First-principles data

- Se (C2/m, No. 12): r2SCAN ⟨d⟩ from the Se site to its 6 NNs 2.861 angstrom
- ordered Sn0.4Ge0.6Se (C2/m, No. 12): PBE ⟨d⟩ from the Se site to its 6 NNs 2.912 angstrom